First-principles data

Within HSE06, tetragonal YRh$_2$GaPb in P4/nmm (remark: doubtful: it relaxed to a cell whose proportions differ from the given one's by over 8%) is found to have a mean atomic volume of 19.8 Å3/atom.

Within rVV10, Ta3PdIr2 in P4/mmm is found to have an average DOS within approximately ±0.2 eV of the Fermi level of 0.740 states/eV per atom.

monoclinic AuBiTe in C2/c was studied in LDA (remark: doubtful: it relaxed to a cell whose proportions differ from the given one's by over 8%), where its enthalpy of formation equals -0.02 eV atom⁻¹.

Within GGA-PBEsol, rhombohedral ordered Mg$_{0.6}$Hg$_{0.4}$Se in R3m is found to have an enthalpy of formation of -0.80 eV atom⁻¹.

Within GGA-PBEsol, In4AlP4Sb in R3m (-1% uniaxial strain along [0001]) is found to have a mean atomic volume of 25.9 Å3/atom.

Within revTPSS, D022 NbPd3 in I4/mmm (remark: doubtful: it includes the strain energy of another functional's geometry) is found to have an enthalpy of formation of -0.45 eV atom⁻¹.

Within r²SCAN, trigonal TiW$_3$Si$_2$C$_6$ in P3m1 is found to have an enthalpy of formation of 0.17 eV atom⁻¹.

monoclinic ordered Sn$_{0.375}$Ge$_{0.625}$S in Cm (Cm order with 12% unlike pairs) was studied in MACE-MPA-0 (machine-learned potential), where its energy relative to the Cm ordering with 25% unlike pairs equals -1.150 meV/atom.